Compound & Symmetry & System & Functional & Result & measured \\
\hline
monoclinic SnGeSe4 & P2/m, No. 10 & freestanding sheet, 1-layer-thick film & PBE+D3(BJ) & energy of cleavage 0.38 J/m2 & - \\
orthorhombic RuCo2NiSi8 & Pmmm, No. 47 & - & DFT (r2SCAN) & E_f -0.38 eV atom⁻¹ & - \\
cubic TaNb3C4 & Pm-3m, No. 221 & - & PET-OMat-S (machine-learned potential) & bulk modulus 291 GPa & - \\
wurtzite indium(III) phosphide (10-10) & P63mc, No. 186 & 10.9 Å thick layer & DFT (PBE) & ionisation energy 5.16 eV & InP (F-43m): ionisation energy 5.7 eV (photoemission threshold) \\